{"compound": "TiNbRu2", "space_group": "P4/mmm", "system": "(110) surface, 8.6 Å film", "method": "DFT-PBE", "remark": "doubtful: it includes the strain energy of another functional's geometry", "surface formation energy [J/m²]": 2.19}
{"compound": "monoclinic Bi2SbAsS4I4", "space_group": "Pm, #6", "method": "GLLB-SC", "computed bandgap [eV]": 2.27}
{"compound": "orthorhombic Al5P4As", "space_group": "Imm2, #44", "method": "PET-OMAD-S (machine-learned potential)", "softest optical mode frequency at q = 0 (negative if unstable) [1/cm]": 83.79}
{"compound": "monoclinic ZrSn3S8", "space_group": "P2/m, #10", "system": "isolated sheet, N = 2 layers", "method": "DFT (LDA)", "EA [eV]": 6.17}
{"compound": "AuCu3-type ScPd3", "system": "neutral missing Pd atom (v_{Pd}), supercell size: 32 atoms, chemical potential limit: Pd-rich", "method": "DFT-PBEsol", "E_form [eV]": 1.96}
{"compound": "SiGe7", "space_group": "Amm2", "system": "C substituting for Ge (site 4 of 5), 1 in 28", "method": "HSEsol", "computed occupied-unoccupied gap [eV]": 0.093}
{"compound": "monoclinic In6P4AsSb", "space_group": "Cm, #8", "method": "DFT (r2SCAN)", "lattice constant a [Å]": 22.21, "b-axis length [Å]": 4.276, "length of lattice vector c [Å]": 7.411, "conventional unit-cell parameter β [deg]": 109.4}
{"compound": "rhombohedral CuGaGe2O6", "space_group": "R3, #146", "system": "Sb at the Ge position (Sb_{Ge}) (site 1 of 2), 1 of 8 replaced", "method": "DFT (LDA)", "near-Fermi-level density of states (DOS, window half-width ≈ 0.4 eV) [states/eV per atom]": 0.133}